Computed values

r²SCAN+SOC run on MgP3Rh4Y2 (space group C222) finished: N(E) within ~0.4 eV of EF = 0.414 states/eV per atom
r2SCAN meta-GGA run on In3Ga5C6 (space group Pm) finished: N(E) within ~0.4 eV of EF = 0.064 states/eV per atom
rMS-RPBEl run on hexagonal Si2Y, arsenic dopant on a silicon site, 1 in 24 finished: N(E) within ~0.4 eV of EF = 0.499 states/eV per atom
r2SCAN meta-GGA run on Si5Sn2 (space group P1) finished: N(E) within ~0.4 eV of EF = 0.082 states/eV per atom
r²SCAN+rVV10 run on BBaPd4 (space group Pnma), neutral boron monovacancy, 24-atom cell finished: N(E) within ~0.4 eV of EF = 0.311 states/eV per atom
HSE06 hybrid DFT run on AlCa2Cu4Zn3 (space group P-4m2), neutral zinc monovacancy (5-fold site), 30-atom cell finished: N(E) within ~0.4 eV of EF = 0.351 states/eV per atom
HSE06 hybrid DFT run on Bi3O2Sr7 (space group I4/mmm), neutral bismuth on the strontium site (site 3 of 3), 24-atom cell finished: N(E) within ~0.4 eV of EF = 0.150 states/eV per atom
r²SCAN+D4 run on Al3B10Mg2 (space group P6/mmm), silver dopant on a magnesium site, 25% Ag finished: N(E) within ~0.4 eV of EF = 0.104 states/eV per atom